DFT results

DFT (r2SCAN) run on monoclinic WAl4 (Cm), Na on the W site (Na(W)) (11-fold site), 1 in 6 finished: substitution energy E_sub = 2.66 eV
DFT (r2SCAN) run on monoclinic BaGaP2O8 (C2/m), Se on the P site (Se(P)), 1 in 8 (remark: doubtful) finished: substitution energy E_sub = 4.70 eV